PBEsol on HSE06 geometries run on 4H-SiC, C–Cl defect pair (CSi–ClC), 4H polytype, charge +2, spin 1/2, on the hexagonal site of Si and the quasi-cubic site of C, about Cs symmetry, nucleus: C with 4 Si at 1.88 to 1.89 Å, 4.35 Å from the atom with the most spin, mean of 2 alike finished: ¹³C isotropic hyperfine parameter a_iso = 24.8 MHz, dipolar part of the ¹³C hyperfine interaction, (A∥ − A_iso)/2 = 1.49 MHz, Voronoi spin population of the atom = 0.018 electrons
DD-PBE0 on HSE06 geometries run on C (space group Fd-3m), Tc on C's site, charge +1, spin 1, about Td symmetry, nucleus: C with 4 C at 1.53 to 1.55 Å, 4.39 Å from the atom with the most spin, mean of 12 alike finished: ¹³C isotropic hyperfine parameter a_iso = 0.25 MHz, dipolar part of the ¹³C hyperfine interaction, (A∥ − A_iso)/2 = 0.22 MHz, Voronoi spin population of the atom = 0.000 electrons